RPBE//r²SCAN+rVV10 predicts that the reaction O-GaEt2* + NH2 → O-GaEt(CH2CH2)* + NH3 (hydrogen abstraction by a radical; following O-H* + GaEt3 → O-GaEt2* + C2H6; the grafted Ga is bonded to one O and one OH of the surface) on SiO2(101) (α-cristobalite, 4.9 single silanols/nm²) (1.63 nm² cell) (remark: not checked against measurements) has a reaction energy (from the separated reactants to the separated products) of -0.62 eV, a reaction energy (from the separated reactants to the adsorbed products, before desorption) of -0.95 eV and a desorption energy of the gaseous product of 0.33 eV. RPBE//rev-vdW-DF2 gives the reaction AlH(Me-amd)* → Al(Me-amd)* + H* on Al-terminated Ni2Al3(10-11) (Me-amd: N,N'-dimethylacetamidinate) (remark: this method puts whole depositions too far uphill) a reaction energy (each species adsorbed separately) of 0.33 eV. RPBE//rev-vdW-DF2 gives the reaction Al(CH3CH(CH2)CH3)3I* → Al(CH3CH(CH2)CH3)2I* + CH3CH(CH2)CH3* on Al/Cu-terminated θ-CuAl2(101) (remark: this method puts whole depositions too far uphill) a reaction energy (each species adsorbed separately) of -0.64 eV. r²SCAN+rVV10//rev-vdW-DF2 predicts that HI(a) → H(a) + I(a) on the Rh(111) surface predosed with chlorine to a coverage of 7.0 atoms/nm² (1.01 nm² cell) (remark: not checked against measurements; an adsorbed state may be short-lived; the slab's lower magnetic state isn't used) has a reaction energy (each species adsorbed separately) of -0.97 eV. HSE06-D3(BJ)//r²SCAN+rVV10 gives the etch step (*Ge)(*GeF)GeF2 + F(g) → (*Ge)GeF3 + *GeF• (F• breaking the Ge-Ge chain bond; once the site has reacted with 1 F2) on Ge(110) with one F on each top Ge atom (1.36 nm² cell) (remark: not checked against measurements) a reaction energy (from the separated reactants to the product) of -3.04 eV and a reaction energy (from the separated reactants to the product, at the best site found) of -3.08 eV. RPBE//rev-vdW-DF2 gives loss of one H atom from adsorbed CH2CCH2 to the surface, forming CH2CCH* and H*, on Al-terminated NiAl(100) (remark: not checked against measurements) a reaction energy (each species adsorbed separately) of -0.10 eV. RPBE//rev-vdW-DF2 predicts that the reaction CH3CH(CH3)NCHCHNC(CH3)CH3* + O* → CH3CH(CH3)NCHCNC(CH3)CH3* + OH* on Ni(111) (remark: not checked against measurements) has a reaction energy (each species adsorbed separately) of -0.03 eV. r²SCAN on r²SCAN+rVV10 geometries predicts that the reaction Si-O + CH3OH → Si-OCH3 + H-O of one molecule with one Si-O bond in amorphous porous organosilicate (SiCOH) with a 2:3 molar ratio of methyl groups to silicon (Si27C18O45H54 structural model) (at one 1.61 Å bond picked for a low transition state, with the attacked Si bonded to 4 O, and the leaving O to 2 Si at an angle of 148° to the bond) (remark: the same calculation in r2SCAN+rVV10 missed its lab check on reaction energies; the glass is a bond-switching model) has a reaction energy (from the free gas and the empty glass, negative if favourable) of -0.02 eV. r²SCAN on r²SCAN+rVV10 geometries gives the reaction Zr-O + NH3 → Zr-NH2 + H-O of one molecule with one Zr-O bond in non-crystalline Zr2Al2O7 (mean over 3 typical bonds) (remark: the same calculation in r2SCAN+rVV10 missed its lab check on reaction energies; a learned potential made the glass; the search is unsure in glasses with a metal; at some sites the attacked bond doesn't fully break; at some sites it includes a lasting rearrangement of the glass) a reaction energy (from the free gas and the empty glass, negative if favourable) of 2.70 eV. HSE06-D3(BJ)//r²SCAN+rVV10 gives the reaction PH2C(CH3)3(g) → PH2* + C(CH3)3* (dissociative adsorption; PH2 goes to the Si rest atom and C(CH3)3 to the Si adatom) at an adatom and the nearest rest atom (bare Si and bare Si) on bare Si(111)-(2×2) surface with adatoms (1.54 nm² cell) (remark: not checked against measurements) a reaction energy (from the separated reactants to the product) of -2.74 eV. r²SCAN+rVV10 gives the etch step (*N)2(*NH)SiF + HF(g) + H2O(g) → (*N)(*NH)SiF2 + *NH + H2O(g) (HF breaking the Si-N back bond (to *N), with H2O as the proton's relay) on a-Si3N4 with coverages of 4.3 nm⁻² for F and 4.3 nm⁻² for NH (at the Si that starts bonded to F at 1.59, N at 1.69, N at 1.80 and N at 1.84 Å, whose 1.80 Å bond breaks, 1.16 nm² cell) (remark: not checked against measurements; its edge-sharing tetrahedra may be unusually reactive; one patch of a glass that a learned potential made; one site of one small amorphous model; the surface is metastable, as it has a lower form) a reaction energy (from the separated reactants to the adsorbed products, before desorption) of -0.92 eV. RPBE//rev-vdW-DF2 gives the loss of one N(CH3)2 ligand from Hf(N(CH3)2)2(Cp)* to give Hf(N(CH3)2)(Cp)* and N(CH3)2* on the Hf/N termination of HfN(100) (remark: this method puts whole depositions too far uphill) a reaction energy (each species adsorbed separately) of -0.35 eV. RPBE//rev-vdW-DF2 gives the surface reaction Al(CH3)F2_ads → AlF2_ads + CH3_ads over Pt(111) (remark: this method puts whole depositions too far uphill; a bond is so stretched that an adsorbate may be little more than its pieces) a reaction energy (each species adsorbed separately) of -0.40 eV. r²SCAN+rVV10 predicts that the reaction O-H* + O-SiCl3* → (O)2SiCl2* + HCl (later ligand exchange; following O-H* + SiCl4 → O-SiCl3* + HCl; the grafted Si is bonded to two O of the surface) on monoclinic HfO2(-111) hydroxylated to 2.3 terminal OH/nm² and 2.3 bridging OH/nm² (1.31 nm² cell) (remark: not checked against measurements; other bonds change too) has a reaction energy (to the separated products) of 1.33 eV, a reaction energy (to the adsorbed products, before desorption) of 0.84 eV and a desorption energy of the gaseous product of 0.49 eV. r²SCAN+rVV10//rev-vdW-DF2 predicts that the reaction Ta((CH3)3CN)(N(CH3)2)2(NH2)* → Ta((CH3)3CN)(HN(CH3)2)(N(CH3)2)(NH)* on N-terminated ε-TaN(10-11) (remark: this method puts whole depositions too far uphill) has a reaction energy (each species adsorbed separately) of 0.08 eV. RPBE//rev-vdW-DF2 gives the reaction Al(C2H5)2(hfac)* → Al(C2H5)(hfac)* + C2H5* on Al/Cu-terminated η2-CuAl(001) (axes b < c < a) (hfac: hexafluoroacetylacetonate) (remark: this method puts whole depositions too far uphill) a reaction energy (each species adsorbed separately) of -0.82 eV. r²SCAN+rVV10//rev-vdW-DF2 gives CH3CH2I(ads) → CH2CH2I(ads) + H(ads) on Ru(0001) at a Cl precoverage of 5.9 nm⁻² (1.02 nm² cell) (remark: not checked against measurements) a reaction energy (each species adsorbed separately) of 0.49 eV. rev-vdW-DF2 gives the reaction iPr-dad* → CH3CH(CH3)NCHCNCH(CH3)CH3* + H* on Co/Si-terminated CoSi2(110) (iPr-dad: 1,4-diisopropyl-1,4-diazabutadiene) (remark: not checked against measurements) a reaction energy (each species adsorbed separately) of -0.14 eV. rev-vdW-DF2 predicts that the CH3* → CH2* + H* step on Al-terminated D0₂₃-ZrAl3(110) (remark: not checked against measurements) has a reaction energy (each species adsorbed separately) of -0.19 eV. optB88-vdW//rev-vdW-DF2 predicts that the dissociation of adsorbed SiBr2Cl to adsorbed SiBrCl and Br on Sc/Si-terminated ScSi(010) (unit cell with c < a < b) (remark: not checked against measurements) has a reaction energy (each species adsorbed separately) of -1.32 eV. rev-vdW-DF2 predicts that the loss of one H atom from adsorbed CH3CH2I to the Ir(111) surface, leaving CH2CH2I* and H*, at a PF3 precoverage of 2.9 per nm² (1.03 nm² cell) (remark: not checked against measurements) has a reaction energy (each species adsorbed separately) of 0.08 eV. r²SCAN+rVV10 predicts that the reaction Zr-O + CH3OH → Zr-OCH3 + H-O of one molecule with one Zr-O bond in amorphous ZrO2 (at one 2.18 Å bond picked for a low product, with the attacked Zr bonded to 6 O, and the leaving O to 4 Zr at angles of 100°, 103° and 106° to the bond) (remark: this method missed its lab check on reaction energies; a learned potential made the glass; other bonds change too; the search is unsure in glasses with a metal; the attacked bond doesn't fully break) has a reaction energy (from the free gas and the empty glass, negative if favourable) of -0.40 eV. r²SCAN+rVV10 gives the reaction SiH3* → SiH2* + H* (further dissociation; following SiH4 → SiH3* + H*; the grafted Si is bonded to three Co of the surface) on adsorbate-free Co(0001) (0.84 nm² cell) (remark: not checked against measurements) a reaction energy of -0.08 eV and a reaction energy (to the product, at the best site found) of -0.19 eV. r²SCAN+rVV10 predicts that the reaction N-H* + ZrCl4 → N-ZrCl3* + HCl (first ligand exchange) on AlN(10-10) surface with one NH2 bonded to each topmost Al atom and one H to each topmost N atom (0.93 nm² cell) (remark: not checked against measurements; other bonds change too) has a reaction energy (from the separated reactants to the separated products) of -0.51 eV, a reaction energy (from the separated reactants to the adsorbed products, before desorption) of -2.22 eV and a desorption energy of the gaseous product of 1.70 eV. r²SCAN+rVV10//rev-vdW-DF2 predicts that the reaction H2* → 2 H* on Al/Co-terminated CoAl(110) precovered with 14.3 Al per nm² (0.91 nm² cell) (remark: not checked against measurements; an adsorbed state may be short-lived; the slab's lower magnetic state isn't used) has a reaction energy (each species adsorbed separately) of -0.92 eV. RPBE//r²SCAN+rVV10 gives the reaction CH3* + H* → CH4(g) (recombinative desorption) at two bonded surface atoms (In-CH3 and P-H) on otherwise clean (110)-oriented InP surface (1.47 nm² cell) (remark: not checked against measurements) a reaction energy (to the separated products) of -0.51 eV, a reaction energy (to the adsorbed products, before desorption) of -0.39 eV and a desorption energy of the gaseous product of -0.13 eV. r²SCAN on r²SCAN+rVV10 geometries predicts that the reaction Si-O + H2S → Si-SH + H-O of one molecule with one Si-O bond in a-SiO2 with OH:Si = 1:6 (Si36O75H6 cell) (at one 1.61 Å bond picked for a low product, with the attacked Si bonded to 4 O, and the leaving O to 2 Si at an angle of 141° to the bond) (remark: the same calculation in r2SCAN+rVV10 missed its lab check on reaction energies; the glass is a bond-switching model) has a reaction energy (from the free gas and the empty glass, negative if favourable) of 0.47 eV. r²SCAN+rVV10//rev-vdW-DF2 gives the elementary step SiH2Cl2* → SiH2Cl* + Cl* on CoSi(100) (Co/Si termination) precovered with 1.9 cyclopentadienyl (Cp) per nm² (1.56 nm² cell) (remark: not checked against measurements; the slab's lower magnetic state isn't used) a reaction energy (each species adsorbed separately) of -0.13 eV. r²SCAN+rVV10//rev-vdW-DF2 predicts that cyclo[CH2CH2CH2CH2CH2CH2](ads) → cyclo[CH2CH2CH2CH2CH2CH](ads) + H(ads) on Si/Ti-terminated TiSi2(131) (C54 structure, axes a < b < c) (remark: not checked against measurements) has a reaction energy (each species adsorbed separately) of 0.24 eV. rev-vdW-DF2 gives the reaction Ru(dmbd)(CO)3* → Ru(CO)3* + dmbd* on Al/Ru-terminated RuAl(110) (dmbd: 2,3-dimethylbutadiene) (remark: this method puts whole depositions too far uphill) a reaction energy (each species adsorbed separately) of -1.27 eV. rev-vdW-DF2//r²SCAN+rVV10 gives the etch step ClF3(g) → ClF (near the surface, with no covalent bond to it) + 2 F (each on 1 Ti), with the surface's O-O formed, and Ti-O parted (ClF3 breaking its Cl-F bond) on pristine (001) facet of anatase TiO2 (1.28 nm² cell) (remark: not checked against measurements; other bonds change too; the surface is metastable, as it has a lower form) a reaction energy (from the separated reactants to the product) of -2.82 eV. rev-vdW-DF2 gives the elementary step SiH4* → SiH3* + H* on the Si termination of tetragonal MoSi2(112) at 6.5 nm⁻² Br precoverage (1.24 nm² cell) (remark: not checked against measurements; the surface itself rearranges; the layer rearranges into a higher form than its reference, and a lower one may exist; the layer has a lower arrangement that the search missed) a reaction energy (each species adsorbed separately) of -0.01 eV.